Calculated properties

RPBE//rev-vdW-DF2 predicts that SiH3CH3(ads) → SiH2CH3(ads) + H(ads) on acac-precovered (2.6 nm⁻²) Co/Si-terminated CoSi(100) (1.56 nm² cell, acac: acetylacetonate) (remark: the reactant is unbound in this method, so this means little; the top lies below the separated reactants or products) has a forward activation barrier from the adsorbed reactant of 0.24 eV. DD-PBE0 on HSE06 geometries gives C on the B site paired with a B-site vacancy in h-BN in P6_3/mmc (at the measured lattice, charge 0, spin 1, about Cs symmetry, nucleus: B with 3 N at 1.40 to 1.46 Å, 1.4 Å from the atom with the most spin) (remark: not fully relaxed) a ¹¹B isotropic HFCC of -4.47 MHz, a ¹¹B anisotropic hyperfine constant b (A∥ = a + 2b) of 3.46 MHz, a ¹¹B quadrupolar coupling constant CQ of 3.54 MHz and a net unpaired spin inside the atomic Voronoi polyhedron of 0.003 electrons. r2SCAN-D4//ωB97X-D3(BJ) predicts that the gas-phase dissociative ionization e⁻ + Ru(NH2)(hfac)(CO)2 → Ru(hfac)(CO)2⁺ + NH2 + 2 e⁻ (hfac: hexafluoroacetylacetonato) (remark: not checked against measurements) has a thermodynamic threshold energy at 0 K of 10.68 eV. r2SCAN on r2SCAN+rVV10 geometries predicts that an F atom (bonded to Cl, and to Ti of the surface) of intact adsorbed ClF3 on hydroxylated (001) surface of anatase TiO2 with 4.7 terminal OH groups per nm² (coverage 0.78 per nm²) (remark: the real surface's full reconstruction is left out; partly dissociated, with a bond stretched by over 18%; less sure, as electrons probably drifted into a level that the hole pulls down) has a Bader atomic charge q(F) in the core-hole final state, hole charge counted of 0.04 e and an increase in the adsorbate's Bader electron population with the core hole (an overestimate of the charge transfer) of 0.46.